First-principles data

| formula | case | functional | remark | smallest bond length d(O–W) [Å] | longest O–W bond [Å] | interatomic distance of the O-Si bond (substrate to adsorbate) [Å] |
|---|---|---|---|---|---|---|
| 0.5 ML O(3-fold hollow)/W(110)-(2×1) | surface O atom (bonded to 3 W, and to Si of the adsorbate; 0.3 Å above the adsorbate-free surface's top heavy atom) beside the adsorbed product of the step SiMe3(NMe2) → SiMe3* + NMe2*, coverage 0.88 per nm² | r²SCAN+rVV10 | the product may have lower forms | 2.11 | 2.32 | 1.72 |